Calculated properties

Q: What does GGA-PBEsol give for W substituting for Al at the Σ5 (310)[001] symmetric tilt grain boundary in θ-CuAl2 (0.91 nm² per solute atom) (remark: not checked against measurements)?
A: The Rice-Wang embrittlement energy per solute atom, signed negative for embrittlers and positive for cohesion enhancers, solute at its lowest-energy site on either fracture surface is 0.17 eV.

Q: What does optB86b-vdW give for a parallel bilayer of GaSe-type AlTe midway between AbbA BccB and AbbA CaaC stacking (site letters run upward through the stack, cations lowercase and anions uppercase) (remark: not checked against measurements; sensitive to the choice of valence shells)?
A: The energy difference ΔE from the AbbA BccB stacking order is 18.50 meV per unit cell and the interlayer distance between facing atomic planes is 3.614 Å.